Calculated properties

formula, symmetry, case, method, remark, result
4H-SiC, #186, "point defect Na_Si, 4H structure, k site of the Si sublattice, defect charge -3, 1e20 defects per cm³, phonon-carrier scattering excluded", PBEsol (partly with r²SCAN force constants) + T-matrix and Boltzmann transport, "the same calculation in r2SCAN missed its lab check on dopants that give free carriers; the defect's scattering is probably a little low; from a small supercell, whose images affect the defect strongly", average inverse relaxation time for phonon-defect scattering at 2 THz 0.30 ns⁻¹; average inverse relaxation time for phonon-defect scattering at 3 THz 1.6 ns⁻¹; average inverse relaxation time for phonon-defect scattering at 4 THz 7.4 ns⁻¹; average inverse relaxation time for phonon-defect scattering at 6 THz 270 ns⁻¹; average inverse relaxation time for phonon-defect scattering at 8 THz 110 ns⁻¹; average inverse relaxation time for phonon-defect scattering at 12 THz 100 ns⁻¹
Hf1 O4 Si1, #141, "point defect Vac_O, charge +1, spin 1/2, about Cs symmetry, nucleus: O with 1 Si at 1.61 Å and 2 Hf at 2.13 to 2.29 Å, 1.61 Å from the atom with the most spin, mean of 2 alike", HSE06, this charge is never the stable one, p-orbital spin population in the atom's PAW sphere 0.043 electrons
amorphous InGaZnO4 of low density (5.24 g/cm³), -, "O atom (bonded to 2 In and 1 Ga; to 1 In and 2 Ga without the defect; 1.96 Å from the defect) at an O vacancy (charge +2; the missing O was bonded to 2 In, 1 Ga and 1 Zn; nearest metals Zn at 1.9 Å, Ga at 2.0 Å, In at 2.3 Å, In at 3.1 Å and In at 3.6 Å)", HSE06 on r²SCAN geometries, such values missed their lab check; a learned potential made the glass; includes a lasting rearrangement of the glass, ¹⁷O NMR quadrupolar coupling parameter C_Q 4.68 MHz
Al2O3/SiO2 on Si(001), -, mean line of the regular O atoms inside the amorphous SiO2 on the channel's upper face in a stack, HSE06 ΔSCF, one small model of the interface, "XPS binding energy of O 1s from the silicon valence-band edge, calibrated to a single measured peak 532.27 eV"
"Ba–Re pair (neutral atoms, isolated)", -, "lowest state found, E(AB) − E(A) − E(B)", scalar-relativistic LDA, not checked against measurements, interaction potential at an internuclear distance of 0.4 Å 8759.9 eV; interaction potential at an internuclear distance of 0.45 Å 6072.6 eV; interaction potential at an internuclear distance of 0.5 Å 4361.5 eV; interaction potential at an internuclear distance of 0.6 Å 2402.3 eV; interaction potential at an internuclear distance of 0.7 Å 1377.7 eV; interaction potential at an internuclear distance of 0.8 Å 816.0 eV
aqueous cleavage of the Si-O bond of SiF3-OSO2OH (a cluster model of SiO2 in sulfuric acid) by water, -, "+3 explicit H2O, pure H2O, associative", ωB97M-V/SMD//B3LYP-D4, this method missed its lab check, "relative free energy of the product complex (PC) at 25 °C, with the sum of the isolated reactants set to zero -70.2 kJ mol⁻¹"
wurtzite GaN, P63mc, "Ta on Ga's site, in its lowest form at each charge", DD-r²SCAN, not checked against measurements, "defect relaxation volume in charge state +1 at EF = E_VBM 6.1 Å³; relaxation volume (charge state +1, electron reservoir at the CBM) 12.1 Å³; slope of defect formation energy vs. (001) biaxial tensile strain, charge state +1, Fermi level at VBM -195 meV/%; lowest slope of formation energy vs. tensile strain among defect orientations, uniaxial stress along [100], charge +1, Fermi level at the valence band maximum -88 meV/%; maximum strain derivative of the defect formation energy over orientations, uniaxial tension along [100], charge state +1, Fermi level at the VBM -54 meV/%"
the reaction Ir(MeCp)(chd)* → Ir(cyclo[C(CH2)CHCHCHCH])(chd)* + H* on Ir(211), -, "chd: 1,3-cyclohexadiene", harmonic transition-state theory on rev-vdW-DF2, this method missed its lab check on barriers, log₁₀ of the forward rate constant kf (s⁻¹) at 200 °C -0.3; log₁₀ of the forward rate constant kf (s⁻¹) at 300 °C 2.1; log₁₀ of the forward rate constant kf (s⁻¹) at 400 °C 3.7; log10 of the reactive sticking coefficient at 300 °C 0.0
bare W(110), -, "ordered monolayer of the phosphonic acid C12H27O3P (R-PO(OH)2 → RPO3* + H2, R = dodecyl), 3.54 molecules per nm², 1 per cell", BEEF-vdW on rev-vdW-DF2 geometries, this kind of calculation missed its lab check; such changes were mostly too negative, work function shift relative to the uncoated surface -1.49 eV
*AlH(CH3)2Cl → *AlH(CH3)2 + *Cl on the Al/Co-terminated CoAl(110) facet, -, -, RPBE//rev-vdW-DF2, this method puts whole depositions too far uphill, "energy change of the surface reaction, each species adsorbed on its own -0.50 eV"
"AlMe2Cl adsorbed on AlN(10-10), with one OH on each top Al and one H on each top N", -, "coverage 1.08 × 10¹⁴ cm⁻², molecular state", r²SCAN+rVV10, "the surface is metastable, as it has a lower form", "shortest Al-O bond length between adsorbate and surface 1.87 angstrom; closest H···Cl hydrogen-bonding contact, surface O-H as donor 2.30 angstrom; largest Δd(Al-Cl) on adsorption 0.107 angstrom; largest Δd(Al-C) on adsorption 0.023 angstrom"
Cu, #225, -, PBEsol + Boltzmann transport, -, phonon-limited electrical resistivity at 295 K 1.62 μΩ-cm; phonon-limited electrical resistivity at 373 K 2.09 μΩ-cm; phonon-limited electrical resistivity at 673 K 3.88 μΩ-cm